Simulation summary

Task: estimate the PBEsol result for V<sub>2</sub>ZrScP<sub>2</sub> (I4mm).
Answer: frequency of the lowest Γ-point optical mode (negative values denote imaginary frequencies) 174.8 cm-1